Simulation summary

Crystal & Symmetry & Functional & Se-site bond length averaged over the 2 nearest neighbours [angstrom] \\
\hline
C13H9BrN2O2Se & P2_1/c & r2SCAN+D3(BJ) & 1.786 \\
C16H12Se2 & P2_1 & HSE06+D3 & 1.876 \\